[the free ion's multiplets] monoclinic ordered SmMg₂.₅Cd₀.₅Ni (#12): μ_eff (free f ion, 300 K) = 1.6 Bohr magnetons
[the free ion's multiplets] hexagonal Eu1 Na1 O3 Zn1 (#186): μ_eff (free f ion, 300 K) = 3.1 Bohr magnetons
[the free ion's multiplets] trigonal Eu1 O3 Y1 (#156): μ_eff (free f ion, 300 K) = 3.1 Bohr magnetons
[the free ion's multiplets] SrSm2BeO5 (I4/mcm): μ_eff (free f ion, 300 K) = 1.6 Bohr magnetons